First-principles data

formula, method, remark, thermochemical threshold energy at 0 K [eV]
gas-phase dissociative ionization e⁻ + AlMe(OAc) → AlMe⁺ + OAc + 2 e⁻, ωB97M-V//ωB97X-D3(BJ), not checked against measurements, 11.83